Zn<sub>3</sub>F<sub>7</sub> (Cmmm); r2SCAN+rVV10, for the best-conducting or the mean polarisation; lowest plasmon excitation energy (polarization-averaged or polarized along the best-conducting direction) 2.63 eV
Ca<sub>2</sub>Si<sub>2</sub>I (R-3m); r2SCAN+rVV10, for the best-conducting or the mean polarisation; lowest plasmon excitation energy (polarization-averaged or polarized along the best-conducting direction) 15.16 eV
Zr2P3S (P4mm), wavelength: 633, thickness: 10; r2SCAN+rVV10, for the best-conducting or the mean polarisation (remark: above a zero of ε1 at 1.19 eV that is too damped to count); lowest plasmon excitation energy (polarization-averaged or polarized along the best-conducting direction) 20.05 eV
Be<sub>2</sub>IrRu (Fm-3m); r2SCAN, for the best-conducting or the mean polarisation (remark: above a zero of ε1 at 3.03 eV that is too damped to count); lowest plasmon excitation energy (polarization-averaged or polarized along the best-conducting direction) 7.19 eV
ThSr<sub>2</sub>S<sub>3</sub> (C2/m); r2SCAN, for the best-conducting or the mean polarisation; lowest plasmon excitation energy (polarization-averaged or polarized along the best-conducting direction) 1.92 eV
Ta2Cd6SnC (R-3m), wavelength: 532, thickness: 10; PBEsol, for the best-conducting or the mean polarisation; lowest plasmon excitation energy (polarization-averaged or polarized along the best-conducting direction) 11.31 eV
BaSrTl6 (P4/mmm); r2SCAN, for the best-conducting or the mean polarisation; lowest plasmon excitation energy (polarization-averaged or polarized along the best-conducting direction) 9.75 eV
PtNaSi (Pnma); r2SCAN+rVV10, for the best-conducting or the mean polarisation; lowest plasmon excitation energy (polarization-averaged or polarized along the best-conducting direction) 17.55 eV
Heusler LiPd2Ge (Fm-3m); r2SCAN, for the best-conducting or the mean polarisation (remark: above a zero of ε1 at 2.63 eV that is too damped to count); lowest plasmon excitation energy (polarization-averaged or polarized along the best-conducting direction) 14.68 eV
Zr<sub>2</sub>B (R-3m); r2SCAN, for the best-conducting or the mean polarisation (remark: above a zero of ε1 at 0.69 eV that is too damped to count); lowest plasmon excitation energy (polarization-averaged or polarized along the best-conducting direction) 17.91 eV
IrYP (P-6m2); r2SCAN, for the best-conducting or the mean polarisation; lowest plasmon excitation energy (polarization-averaged or polarized along the best-conducting direction) 18.16 eV
MoHfSi (F-43m), wavelength: 633, thickness: 10; PBE, for the best-conducting or the mean polarisation; lowest plasmon excitation energy (polarization-averaged or polarized along the best-conducting direction) 18.51 eV
La4GeBr5 (C2/m), wavelength: 633, thickness: 10; r2SCAN+rVV10, for the best-conducting or the mean polarisation; lowest plasmon excitation energy (polarization-averaged or polarized along the best-conducting direction) 9.90 eV
SnGaCa (P6<sub>3</sub>/mmc), wavelength: 300, thickness: 10; PBEsol, for the best-conducting or the mean polarisation; lowest plasmon excitation energy (polarization-averaged or polarized along the best-conducting direction) 12.74 eV
LiIn3Bi (P4mm), wavelength: 532, thickness: 10; r2SCAN+rVV10, for the best-conducting or the mean polarisation; lowest plasmon excitation energy (polarization-averaged or polarized along the best-conducting direction) 12.38 eV
Lu3Si5 (P-62m); r2SCAN, for the best-conducting or the mean polarisation; lowest plasmon excitation energy (polarization-averaged or polarized along the best-conducting direction) 17.10 eV